Computed values

crystal & symmetry & case & functional & result \\
\hline
B2 RuAl & - & - & r2SCAN with the coupling to phonons & Sommerfeld coefficient γ (r2SCAN, SOC-corrected where applicable) 5.04 mJ/(mol K²) \\
hafnium zirconium nitride (Hf$_5$Zr$_2$N$_2$) & C2/m & - & Eliashberg theory (on r2SCAN's linear response, with PBEsol's spin-orbit correction) & Sommerfeld coefficient γ (r2SCAN, SOC-corrected where applicable) 34.47 mJ/(mol K²); anisotropic Eliashberg T$_c$ (r2SCAN, with any spin-orbit correction) 6.1 K; EPC constant λ 0.81; T$_c$ from the isotropic Eliashberg equations using r2SCAN with any SOC correction applied 5.7 K; r2SCAN Fermi-surface spread of the superconducting gap Δ$_k$, including any spin-orbit correction 38 %; defect-free London length λ$_L$ calculated with r2SCAN, including the spin-orbit correction if any 112 nm \\
Ge1 S2 Sc3 & C2/m & spin-orbit: if heavy & r2SCAN with the coupling to phonons & Sommerfeld coefficient γ (r2SCAN, SOC-corrected where applicable) 5.05 mJ/(mol K²) \\
calcium nickel phosphide (CaNi$_4$P$_2$) & P4$_2$/mnm & - & r2SCAN with the coupling to phonons & Sommerfeld coefficient γ (r2SCAN, SOC-corrected where applicable) 13.65 mJ/(mol K²) \\